First-principles data

When IrPdNi2Si2 in P4mm is calculated with SevenNet-l3i5 (machine-learned potential), the softest optical mode frequency at q = 0 (negative if unstable) is 83.50 cm⁻¹.